{"formula": "Sn3Ge5Se3Te5", "sg": "Pm", "case": "neutral Te vacancy (site 5 of 5), 32-atom cell, from the pure elements", "xc": "PET-OMAD-S (machine-learned potential)", "defect formation enthalpy ΔH_f [eV]": 1.2}
{"formula": "CaAgF3", "sg": "R3c, no. 161", "case": "neutral copper interstitial, 30-atom simulation cell, with respect to the elemental phases", "xc": "PET-OMat-S (machine-learned potential)", "defect formation enthalpy ΔH_f [eV]": 2.2}
{"formula": "Ca4O3F2", "sg": "C2/m, no. 12", "xc": "DFT-LDA", "electron effective mass [mₑ]": 0.52}
{"formula": "Sc4Co2Cu", "sg": "R-3m", "xc": "DFT (PBEsol)", "bulk modulus [GPa]": 99}